First-principles data

In3AlAs3Bi (space group R3m)
functional: DFT-PBEsol
V/N: 29.0 Å³ per atom

LiSrP (space group P-6m2), +1.2% (11-20) biaxial strain
functional: AM05
V/N: 22.7 Å³ per atom

ordered ZnTe0.75Se0.25 (space group P-43m)
functional: PET-MAD-S 1.6 (machine-learned potential)
V/N: 27.0 Å³ per atom

Sc2AsTe (space group P63/mmc)
functional: DFT (LDA)
V/N: 21.4 Å³ per atom